When Hf on amorphous HfSiO4 is calculated with r2SCAN meta-GGA (remark: a learned potential made the glass), the work function Φ of the detached electrode is 3.42 eV and the unrelaxed work of separation is 2.79 J m⁻². When Rh/a-ZrO<sub>2</sub> is calculated with r2SCAN meta-GGA (remark: a learned potential made the glass), the work function Φ of the detached electrode is 4.78 eV and the unrelaxed work of separation is 1.79 J m⁻².